First-principles data

Crystal; Space group; System; Theory; Result
Sc4MgRu; P4/mmm; 99Ru Mössbauer spectrum; r²SCAN; "Ru isomer shift relative to Ru metal -0.07 mm/s; Ru Mössbauer quadrupole coupling constant e²qQ 0.18 mm/s; principal component of the electric field gradient at the ruthenium site 2.30 ×10²¹ V/m²; electric field gradient asymmetry η at the ruthenium nucleus 0.00"
monoclinic AgInF4; #14; -; r²SCAN; "K/G 2.77; P-wave velocity V_P 3.65 km s⁻¹; transverse elastic wave velocity v_t 1.80 km s⁻¹; Debye-averaged speed of sound 2.02 km s⁻¹; θ_D 246 K; κ_L,min 0.67 W/(m·K)"
tetragonal Ca4Mn3RuSi4; #115; -; r²SCAN; E_form -0.54 eV atom⁻¹
cubic Sr4ZnFe3O12; #229; -; r2SCAN+U; "Re(ε) at 633 nm 2.8; imaginary part of the dielectric function at 633 nm 5.3"
monoclinic Na3La2TmTe6; #12; -; r2SCAN+rVV10; "effective mass of electrons at an angle of 6° to the normal of the ab plane 0.60 m_e; effective mass of electrons in the plane perpendicular to that direction 0.49 m_e"
cubic tripotassium hexafluoroaluminate; -; -; r²SCAN; "C11 106 GPa; C12 16.5 GPa; C44 4.5 GPa"
triclinic Mg2Pd6BP; #2; -; r²SCAN; bulk modulus B_0 130 GPa
monoclinic K4BiNp3O12; #12; -; r²SCAN; "effective mass m_n* for electrons 2° away from the c axis 2.8 m_e; effective mass of electrons along the crystallographic b axis 11 m_e; effective electron mass at 2° to the a* axis 11 m_e"
tetragonal AgSnSiSe4; #82; -; HSE06; "largest magnitude of the magnetisation integrated over one Sn-centred atomic sphere 0.14 Bohr magnetons; largest magnitude of the magnetisation integrated over one Se-centred atomic sphere 0.10 Bohr magnetons"
monoclinic Al7BN8; #8; -; r²SCAN; "band gap pressure coefficient 17.9 meV/GPa; calculated volumetric deformation potential of the energy gap -3.95 eV; bulk modulus 221 GPa"
tetragonal Sc2AuZn2; #107; -; r²SCAN; "imaginary dielectric function ε_2 (interband only) at 0.5 eV 24; imaginary dielectric function ε_2 (interband only) at 0.75 eV 27; imaginary dielectric function ε_2 (interband only) at 1 eV 28; imaginary dielectric function ε_2 (interband only) at 1.25 eV 31; imaginary dielectric function ε_2 (interband only) at 1.5 eV 32; imaginary dielectric function ε_2 (interband only) at 2 eV 23"
triclinic C22H23ClN2O3; #1; -; r2SCAN+rVV10; "shear modulus 6.5 GPa; Young's modulus E 16.7 GPa; Poisson ratio (ν) 0.28; ρ 1.48 g/cc; bulk modulus 12.2 GPa; universal anisotropy index (5G_V/G_R + K_V/K_R − 6) 2.9"
orthorhombic ZrAu4In; #65; -; r²SCAN; "Re(ε) at 633 nm 7.6; imaginary part of the dielectric function at 633 nm 24"
monoclinic La3Au7Si4; #12; -; r²SCAN; "imaginary dielectric function ε_2 (interband only) at 0.5 eV 55; imaginary dielectric function ε_2 (interband only) at 0.75 eV 37; imaginary dielectric function ε_2 (interband only) at 1 eV 29; imaginary dielectric function ε_2 (interband only) at 1.25 eV 26; imaginary dielectric function ε_2 (interband only) at 1.5 eV 27; imaginary dielectric function ε_2 (interband only) at 2 eV 22"
rhombohedral Li4Y3ScTe8; #166; -; r2SCAN+rVV10; occupied Te 5p band centre relative to the VBM -2.07 eV
Y4PtSe3; I4/mmm; -; r²SCAN; magnetic moment per atom 0.17 μB/atom